{"formula": "rhombohedral Cd₂Be₃S₃Se₂", "sg": "R3m, #160", "xc": "HSE", "computed smallest direct gap [eV]": 2.038}
{"formula": "orthorhombic barium tin oxide (BaSn₂O₃)", "sg": "Imma, #74", "xc": "PBEsol+D3(BJ)", "computed smallest direct gap [eV]": 0.858}
{"formula": "rhombohedral yttrium scandium aluminum nitride (Y₂Sc₂AlN₅)", "sg": "R3̄m, #166", "xc": "HSE", "computed smallest direct gap [eV]": 2.239}
{"formula": "monoclinic potassium calcium zirconium sulfide (K₂CaZrS₄)", "sg": "P2/m, #10", "xc": "sX-LDA", "computed smallest direct gap [eV]": 1.601}
{"formula": "orthorhombic strontium hafnium sulfide (Sr₂HfS₄)", "sg": "Pbam, #55", "xc": "DD-RSH-CAM", "computed smallest direct gap [eV]": 2.924}
{"formula": "trigonal GeSe₂", "sg": "P3₁21, #152", "measured": "GeSe2 (P21/c): band gap 2.5 eV (crystalline)", "xc": "MGGAC", "computed smallest direct gap [eV]": 2.143}
{"formula": "tetragonal ordered Rb₀.₅Na₀.₅LiSe", "sg": "P4mm, #99", "case": "constrained to the RbNaLi₂S₂ lattice", "xc": "HSE", "computed smallest direct gap [eV]": 3.140}
{"formula": "ZrTiS6", "sg": "Pm", "case": "+1.8% shear strain between [010] and [001]", "xc": "DD-RSH-CAM", "computed smallest direct gap [eV]": 1.675}
{"formula": "trigonal sodium thorium phosphide (Na₂ThP₂)", "sg": "P3̄m1, #164", "case": "uniaxial strain ∥ [0001]: +4.5%", "xc": "RS-DDH", "computed smallest direct gap [eV]": 2.246}
{"formula": "Rb2AgIrCl6", "sg": "P-3m1", "xc": "HSE", "computed smallest direct gap [eV]": 3.589}
{"formula": "orthorhombic GeSi₂", "sg": "Imma, #74", "case": "-1% (001) biaxial strain", "xc": "HSE", "computed smallest direct gap [eV]": 1.562}
{"formula": "rhombohedral CsSbTe₂", "sg": "R3̄m, #166", "xc": "M06-SX", "computed smallest direct gap [eV]": 1.826}